crystal, symmetry, system, functional, computed band gap [eV]
ZrTl2Br5I, No. 107, on the lattice of Cs2ZrBr5I, DD-RSH-CAM, 4.35
Zn3CdBe3Te7, No. 160, -, HSE, 2.27
WYN3, No. 40, -, HSE, 2.49
InTaHf2C, No. 123, -, HSE, 0.00